DFT results

Calculations on the (101) surface plane of Cu₂GeSe₂S (space group Imm2) with r²SCAN (remark: on the Cu2Ge side of (101), C next to Cu, O to Ge, at a higher saddle than the lowest, with the bond at 1.27 Å) yield an energy of the CO₂ dissociation transition state with the r2SCAN functional of 1.52 eV.
Calculations on the (0001) surface of ScFe6Sn6 (space group P6/mmm) with r²SCAN (remark: on (0001), next to Fe, at a higher saddle than the lowest, with the bond at 1.27 Å) yield an energy of the CO₂ dissociation transition state with the r2SCAN functional of 0.89 eV.